DFT results

| compound | case | method | remark | mean reaction energy per molecule [eV] | reaction energy of putting back the most weakly held molecule [eV] |
|---|---|---|---|---|---|
| Mo(110), with half a layer of O in threefold hollows (2×1) | full inhibitor layer of (dimethylamino)trimethylsilane (bound by SiMe3(NMe2) → SiC3H9* + C2H6N*), 1.82 nm² cell, 1.1 molecules per nm² | rev-vdW-DF2//r2SCAN+rVV10 | r2SCAN+rVV10 missed its lab check on layers' densities and losses; sensitive to the site | -1.93 | -1.90 |
| OH-terminated amorphous Al2O3 (7.2 OH nm⁻²) | full inhibitor layer of tris(dimethylamino)(methyl)silane (bound by SiMe(NMe2)3 + H* → SiC5H15N2* + C2H7N), 1.11 nm² supercell, coverage of 1.8 molecules/nm² | r2SCAN+rVV10 | this method missed its lab check on layers' densities and losses; one patch of a glass that a learned potential made; the full layer is bonded otherwise than a lone molecule; the slab has a lower form | -1.46 | -1.39 |